Computed values

orthorhombic PtNa2Se2 (space group Cmc21)
functional: HSE06 hybrid DFT
theoretical minimum direct band gap: 2.42 eV

orthorhombic CuGd3O6 (space group Amm2)
functional: r2SCAN+U
E_f: -3.0 eV atom⁻¹